Calculated properties

compound	case	functional	remark	result
splitting of adsorbed H2 into 2 adsorbed hydrogen atoms on the rhodium (211) surface carrying 2.8 CH2CHCH2 species per square nanometer	periodic surface cell of 1.07 square nanometres	harmonic transition-state theory on rev-vdW-DF2	this method missed its lab check on clean surfaces' barriers; an adsorbed state may be short-lived; it may split as it lands; the barrier may be too high, as the path starts above the reactants' lowest state	lg(k_fwd/s⁻¹) at 200 °C 10.8; lg(k_fwd/s⁻¹) at 300 °C 11.3; lg(k_fwd/s⁻¹) at 400 °C 11.6
the reaction N2H4* + Br* → NH2NH* + HBr* on Mo(321) precovered with 6.3 Br per nm²	1.11 nm² cell	harmonic transition-state theory on rev-vdW-DF2	this method missed its lab check on clean surfaces' barriers; the layer rearranges into a higher form than its reference, and a lower one may exist	log10 of the forward rate constant in s⁻¹ at 200 °C, per site at unit coverages -4.1; log10 of the forward rate constant in s⁻¹ at 300 °C, per site at unit coverages -1.0; log10 of the forward rate constant in s⁻¹ at 400 °C, per site at unit coverages 1.1; log10(k_rev/s⁻¹) at 300 °C, per site at unit coverages 6.6
the reaction N2H4* → 2 NH2* on Ir(111) precovered with 7.8 Cl per nm²	1.03 nm² cell	harmonic transition-state theory on rev-vdW-DF2	this method missed its lab check on clean surfaces' barriers; the layer rearranges into a higher form than its reference, and a lower one may exist; the search may have missed a lower arrangement of the layer; the saddle is mainly another motion than the bond's breaking	lg(k_fwd/s⁻¹) at 200 °C 4.1; lg(k_fwd/s⁻¹) at 300 °C 6.0; lg(k_fwd/s⁻¹) at 400 °C 7.3; log10(k_rev/s⁻¹) at 300 °C, per site at unit coverages 8.8